Computed values

We ran r2SCAN meta-GGA on CsIn3 [I-4m2] and found that its ΔEf is -0.28 eV atom⁻¹.
When Os2ScSi2 [#139] is calculated with r2SCAN meta-GGA, the density ρ is 10.08 g/cc, the energy above the convex hull of competing phases is 49 meV atom⁻¹, the cohesive energy is 6.58 eV atom⁻¹ and the total DOS at the Fermi energy is 0.57 per eV per atom.
We ran rev-vdW-DF2 on Br4PtTl2 [#139] and found that its mean atomic volume is 34.0 Å³ per atom.
We ran r2SCAN meta-GGA on Al2B3NO6 [#186] and found that its frequency of the strongest IR mode between 770 and 1250 cm⁻¹ is 800 cm^-1, its IR intensity ratio I_max(770–1250 cm⁻¹)/I_total(full spectrum) is 21 %, its IIR of the most intense line in the range 770–1250 cm⁻¹ is 2414 km/mol per formula unit and its ΣI_IR/V (770–1250 cm⁻¹) is 61.53 km/mol per Å³.
We ran r2SCAN meta-GGA on TaO(PO4) [P21] and found that its theoretical band gap Eg is 4.33 eV.
We ran PBEsol, for the best-conducting or the mean polarisation on P3TeZr4 [#187] (wavelength: 633, thickness: 10) (remark: above a zero of ε1 at 0.78 eV that is too damped to count) and found that its energy of the first plasmon for the polarisation of highest conductivity or averaged over polarisations is 18.15 eV.
When ZrOsBe [Pnma] (wavelength: 450, thickness: 10) is calculated with DFT (PBEsol), the chroma is 2, the solar absorptivity of a planar surface is 40 %, the daylight transmittance at a film thickness of 10 nm is 16 %, the width of the photon-energy interval showing hyperbolic behaviour is 0.00 eV and the reflectance contrast between polarisations at 450 nm is 10 points.
When AgBiSSe [#9] is calculated with r²SCAN+D4, the total magnetic moment per atom is 0.00 μB/atom.
When zinc titanium nitride [#122] (temperature: 300) is calculated with Boltzmann equation in r²SCAN, the r2SCAN BTE lattice thermal conductivity at 300 K, averaged over x, y and z is 27.80 W/(m K), the r2SCAN phonon thermal conductivity κph in the direction of poorest heat conduction at 300 K is 26.70 W/(m K), the κL anisotropy (max/min) at 300 K from the r²SCAN phonon BTE is 1.13, the average relative linewidth ⟨Γ/ω⟩ at 300 K from the r2SCAN phonon Boltzmann equation is 1.1 % and the relative coherence contribution to the lattice thermal conductivity at 300 K (BTE, r2SCAN) is 1 %.
When Ba4PtS3 [#221] is calculated with r2SCAN meta-GGA, the density ρ is 5.29 g/cc, the energy above the convex hull of competing phases is 36 meV atom⁻¹ and the cohesive energy is 4.84 eV atom⁻¹.
When tin(II) tungstate [#15] is calculated with r²SCAN+rVV10, the ΔEf is -1.98 eV atom⁻¹. In experiments on SnWO4 (phase not stated), the formation enthalpy is -1163 kJ/mol (298 K).
We ran a learned potential, quasi-harmonic to first order, on a structure that the potential relaxed and DFT didn't on BMgPd6Sn [#216] and found that its αc (300 K, MLIP) is 11.5 ppm/°C.